Computed values

Q: What does ωB97X-D3(BJ) give for gaseous MgMe2⁺ (doublet, cation of: dimethylmagnesium)?
A: The q_Hirshfeld(Mg) is 0.80 e, the least positive partial charge on a single methyl ligand from Hirshfeld population analysis is 0.04 e, the most positive Hirshfeld ligand charge q(CH3) is 0.16 e, the Hirshfeld spin density on Mg is 0.00, the min. Hirshfeld spin on one Me ligand is 0.40 and the highest spin population of a single coordinated methyl group from Hirshfeld analysis is 0.60.

Q: What does ωB97X-D3(BJ) give for gaseous MgCp(NHMe) (name: (cyclopentadienyl)(methylamido)magnesium)?
A: The q_Hirshfeld(Mg) is 0.57 e, the Hirshfeld fragment charge of Cp is -0.20 e and the Hirshfeld charge on the methylamido ligand is -0.36 e.

Task: estimate the ωB97X-D3(BJ) result for gaseous MgH(vinyl) (name: hydrido(vinyl)magnesium).
Answer: q_Hirshfeld(Mg) 0.60 e, q_Hirshfeld(terminal H on central Mg) -0.25 e and Hirshfeld charge on the vinyl group -0.35 e

Q: What does ωB97X-D3(BJ) give for gaseous MgEtCl⁻ (doublet, anion of: chloro(ethyl)magnesium)?
A: The q_Hirshfeld(Mg) is 0.00 e, the Hirshfeld charge of the ethyl ligand is -0.49 e, the q_Hirshfeld(Cl) is -0.51 e, the Hirshfeld spin density on Mg is 0.83, the Hirshfeld spin pop. on Et is 0.13 and the Hirshfeld spin density on Cl is 0.04.

Task: estimate the ωB97X-D3(BJ) result for gaseous MgH(OiPr)⁻ (doublet, anion of: hydrido(isopropoxo)magnesium).
Answer: q_Hirshfeld(Mg) -0.09 e, q_Hirshfeld(terminal H on central Mg) -0.32 e, Hirshfeld charge on the isopropoxide ligand -0.59 e, Hirshfeld spin density on Mg 0.83, Hirshfeld spin density on the terminal H of the central Mg atom 0.07 and Hirshfeld spin population on the isopropoxide ligand 0.10

Task: estimate the ωB97X-D3(BJ) result for gaseous MgCp2⁺ (doublet, cation of: bis(cyclopentadienyl)magnesium).
Answer: q_Hirshfeld(Mg) 0.53 e, least positive Hirshfeld charge on one cyclopentadienyl ligand -0.03 e, most positive Hirshfeld charge on one cyclopentadienyl ligand 0.50 e, Hirshfeld spin density on Mg 0.03, lowest Hirshfeld spin population on one cyclopentadienyl ligand 0.10 and highest Hirshfeld spin population on one cyclopentadienyl ligand 0.87

Q: What does ωB97X-D3(BJ) give for gaseous Mg(CF3)Cl⁻ (doublet, anion of: chloro(trifluoromethyl)magnesium)?
A: The q_Hirshfeld(Mg) is 0.07 e, the net charge on the trifluoromethyl ligand from Hirshfeld population analysis is -0.57 e, the q_Hirshfeld(Cl) is -0.49 e, the Hirshfeld spin density on Mg is 0.86, the Hirshfeld spin on the CF3 fragment is 0.09 and the Hirshfeld spin density on Cl is 0.05.

Task: estimate the ωB97X-D3(BJ) result for gaseous MgH(NHMe)⁻ (doublet, anion of: hydrido(methylamido)magnesium).
Answer: q_Hirshfeld(Mg) -0.16 e, q_Hirshfeld(terminal H on central Mg) -0.32 e, Hirshfeld charge on the methylamido ligand -0.52 e, Hirshfeld spin density on Mg 0.88, Hirshfeld spin density on the terminal H of the central Mg atom 0.06 and Hirshfeld spin population on the methylamido ligand 0.07

Task: estimate the ωB97X-D3(BJ) result for gaseous MgCl(NHMe)⁻ (doublet, anion of: chloro(methylamido)magnesium).
Answer: q_Hirshfeld(Mg) 0.01 e, q_Hirshfeld(Cl) -0.50 e, Hirshfeld charge on the methylamido ligand -0.50 e, Hirshfeld spin density on Mg 0.89, Hirshfeld spin density on Cl 0.05 and Hirshfeld spin population on the methylamido ligand 0.07

Q: What does ωB97X-D3(BJ) give for gaseous MgCp(SH)⁻ (doublet, anion of: (cyclopentadienyl)(sulfanyl)magnesium)?
A: The q_Hirshfeld(Mg) is 0.06 e, the Hirshfeld fragment charge of Cp is -0.56 e, the q_Hirshfeld(SH) is -0.51 e, the Hirshfeld spin density on Mg is 0.74, the Cp spin population (Hirshfeld) is 0.15 and the Hirshfeld spin population on the sulfanyl ligand is 0.11.

Task: estimate the ωB97X-D3(BJ) result for gaseous Mg(EtCp)⁻ (singlet, anion of: (ethylcyclopentadienyl)magnesium).
Answer: q_Hirshfeld(Mg) -0.32 e and Hirshfeld charge of the ethylcyclopentadienyl group -0.68 e

Task: estimate the ωB97X-D3(BJ) result for gaseous MgClI (name: chloroiodomagnesium).
Answer: q_Hirshfeld(Mg) 0.63 e, q_Hirshfeld(Cl) -0.36 e and q_Hirshfeld(I) -0.28 e